Computed values

Ir3WO8 (space group Immm) by r2SCAN (remark: doubtful: the cell and its end members may not have kept one structure) -> energy of mixing from IrO2 and WO2 in the P42/mnm structure -41.55 meV/atom